{"formula": "reaction Ti(N(CH3)2)2Cl2* + Al* → Ti(N(CH3)2)2Cl* + AlCl* on Al-terminated Al3Ti(110)", "xc": "r²SCAN+rVV10//rev-vdW-DF2", "remark": "this method puts whole depositions too far uphill", "reaction energy (each species adsorbed separately) [eV]": -0.19}
{"formula": "bare MgO(100)", "case": "reaction Mg(hfac)* + Hhfac(g) → Mg(hfac)2* + H* (on O) at a top Mg atom (originally bonded to 5 O), 1.41 nm² cell", "xc": "r²SCAN+rVV10", "remark": "not checked against measurements; a state may be metastable; crowded by its periodic images", "reaction energy of the ligand's uptake [eV]": -1.35}
{"formula": "hydroxylated α-Al2O3(0001), with 15.3 bridging OH per nm²", "case": "surface O atom (bonded to H and 2 Al, and to Hf of the adsorbate; donating 2 H bonds to O; level with the adsorbate-free surface's top heavy atom; one of 3 alike) beside intact adsorbed HfF4, coverage 0.73 per nm²", "xc": "r²SCAN+rVV10", "bond length O-H [Å]": 0.98, "shortest bond length O-Al [Å]": 1.87, "longest bond length O-Al [Å]": 1.98, "bond length O-Hf (to the adsorbate) [Å]": 2.38, "shortest hydrogen-bond length from H to its acceptor (donated to O) [Å]": 2.06}
{"formula": "monoclinic HfO2", "sg": "P2_1/c, No. 14", "case": "sulfur substituting for oxygen, charge -1, spin 1/2, on the O site with 3 Hf at a mean 2.08 Å, about C1 symmetry, nucleus: Hf with 7 O at 2.05 to 2.24 Å, 3.31 Å from the atom with the most spin", "xc": "DFT-HSE06", "remark": "hardly checked against measurements for such a metal; the orbital term is left out, and may be large; the isotropic part lacks core polarization", "isotropic ¹⁷⁷Hf hyperfine coupling a [MHz]": 9.14, "axial ¹⁷⁷Hf hyperfine coupling b (A∥ = a + 2b) [MHz]": -0.59}
{"formula": "stack of MoS2, WS2 and WS2 (bottom to top) in AbA BcB CbC stacking", "case": "sites lettered from the bottom, anions in capitals, strained to a common lattice", "xc": "optB86b-vdW", "remark": "not checked against measurements", "valence band maximum relative to the vacuum above [eV]": -5.435, "conduction band minimum relative to the vacuum above [eV]": -4.400}
{"formula": "α-quartz SiO2(0001) with 9.7 geminal silanols per nm²", "case": "surface O atom (bonded to H and Si, and to Al of the adsorbate; donating an H bond to O; 0.1 Å below the adsorbate-free surface's top heavy atom) beside intact adsorbed AlMe3, coverage 0.70 per nm²", "xc": "r²SCAN ΔSCF on r²SCAN+rVV10 geometries", "remark": "its lab check passed, but had no case like this", "core-level O 1s binding energy (from the vacuum level of the adsorbate-free surface, calibrated to one measured line) [eV]": 538.80, "core-level O 1s binding-energy shift (relative to the substrate's own line) [eV]": 0.80, "initial-state part of the O 1s shift (relative to the substrate's own line) [eV]": 0.66, "final-state (screening) part of the O 1s shift (relative to the substrate's own line) [eV]": 0.14}
{"formula": "cubic Cu", "sg": "Fm-3m, No. 225", "case": "suspended (100)-oriented film, 1.07 nm in thickness,, 6 atomic layers, with 7.8 F atoms/nm² adsorbed in an ordered layer on the top face", "xc": "DFT-r2SCAN", "remark": "not checked against measurements", "adsorption energy per F atom (against ½ F2, negative if bound, without zero-point energy) [eV]": -3.21}
{"formula": "gaseous RhF5", "case": "name: rhodium pentafluoride", "xc": "CCSD(T)//ωB97X-D3(BJ)", "remark": "not checked against measurements; a large triples correction", "vertical ionization energy [eV]": 12.84, "adiabatic ionization energy [eV]": 12.73, "vertical electron affinity [eV]": 5.43, "anion vertical detachment energy [eV]": 6.11}
{"formula": "hexagonal tantalum silicide (TaSi2)", "sg": "P6_222, No. 180", "case": "nickel substituting for silicon", "xc": "RPBE on r²SCAN geometries", "remark": "not checked against measurements", "solution energy (against bulk Ni and bulk Si) [eV]": 0.31}
{"formula": "fluorine-doped silicate glass (SiOF) with 7 at% F (Si36F8O68 supercell)", "case": "one He atom", "xc": "transition-state theory on PBE0-D3(BJ) on r²SCAN+rVV10 geometries", "remark": "not checked against measurements; the glass is a bond-switching model; uncertain by an order of magnitude or more; a real film may be far more permeable", "log10 of the permeability in mol/(m s Pa) (dilute gas, 25 °C, median over 5 cells)": -16.0, "log10 of the permeability in mol/(m s Pa) (dilute gas, 200 °C, median over 5 cells)": -14.9, "log10 of the permeability in mol/(m s Pa) (dilute gas, 400 °C, median over 5 cells)": -14.3, "log10 of the permeability in mol/(m s Pa) (dilute gas, 900 °C, median over 5 cells)": -13.6}
{"formula": "gas-phase ion-pair formation e⁻ + Ru(CO)4(SMe2) → Ru(CO)4⁻ + Me2S⁺ + e⁻", "xc": "B2GP-PLYP-D3(BJ)//ωB97X-D3(BJ)", "remark": "not checked against measurements", "thermochemical threshold energy at 0 K [eV]": 7.82}
{"formula": "the aqueous cleavage of the Ge-Si bond of GeH(SiH3)F-SiH3 (a cluster model of SiGe) by HF", "case": "3 further explicit waters, etchant at 1 mol/L, associative path", "xc": "r²SCAN-D4/SMD//B3LYP-D4", "remark": "this method missed its lab check; ωB97M-V's barriers for Ge and SiGe are far above those from measured etch rates", "Gibbs energy barrier at 25 °C (largest rise from the reactants or any minimum reached first) [kJ/mol]": 148.0, "log10 of the Eyring rate per bond in s⁻¹ (25 °C, 1 mol/L of etchant)": -13.1}